Calculated properties

1. Fe4B3 (C2/c): r2SCAN+rVV10 magnetic moment 1.1 μB per atom
2. PtNi8 (I4/mmm), spins ferromagnetic: PBEsol magnetic moment 0.6 μB per atom
3. CrHfF6 (I4/mmm), pressurized to 6 GPa: PBEsol magnetic moment 0.5 μB per atom
4. antiperovskite tetracobalt nitride, [001] axis strained uniaxially by +2%: LDA magnetic moment 1.2 μB per atom
5. FeI4 (I-42m): r2SCAN+D3(BJ) magnetic moment 0.8 μB per atom
6. alpha-bismuth ferrite: r2SCAN magnetic moment 0.0 μB per atom; vs observed: BiFeO3 (perovskite): saturation moment per atom = 0.01 μB (in a saturating field, 5 K, weak ferromagnetism of canted antiferromagnet, epitaxial film, SQUID magnetometry)
7. Mo2InGaO8 (Imm2), [001]–[010] shear strain: +3%: HSE06 magnetic moment 0.2 μB per atom
8. layered LiNiO2 (R-3m), at 4 GPa: PBEsol magnetic moment 0.2 μB per atom